{"formula": "InGaZnO4 in a low-density amorphous state at 4.75 g/cm³", "case": "Ga atom (bonded to 4 O; 3.77 Å from the defect) at an O vacancy holding one H (charge -1; as H on metal; the missing O was bonded to 2 In, 1 Ga and 1 Zn; nearest metals Ga at 1.7 Å, Zn at 2.6 Å, In at 2.6 Å, In at 3.0 Å and Zn at 3.4 Å)", "xc": "LAK on r²SCAN geometries", "remark": "such values missed their lab check; a learned potential made the glass; it may ionize in a larger cell; metals trap two of the electrons, and in HSE06 such forms are almost never as stable as charge +1; includes a lasting rearrangement of the glass", "quadrupole coupling C_Q of ⁷¹Ga [MHz]": -18.6}
{"formula": "amorphous SiO2 with 4.1 OH/nm²", "case": "reaction [C2H3O2]* + MoF6 → F* + [C2H3O2]MoF5 at a full inhibitor layer of acetic acid (bound by AcOH + OH* → C2H3O2* + H2O; 3.4 per nm²), less one molecule per cell,, 1.45 nm² slab cell, gas phase at 10 Pa", "xc": "transition-state theory on optB88-vdW//r²SCAN+rVV10", "remark": "not checked against measurements; from a constrained structure, not a true saddle; one patch of a glass that a learned potential made; the slab has a lower form; with estimated vibrations", "Arrhenius activation energy of the reaction from the adsorbed state (400 °C) [eV]": 0.83, "log10 of the rate constant of the reaction from the adsorbed state in s⁻¹ (400 °C)": 7.0, "log10 of the reverse rate constant in s⁻¹ (400 °C)": 1.2, "log10 of the reaction probability per collision (400 °C)": -8.0}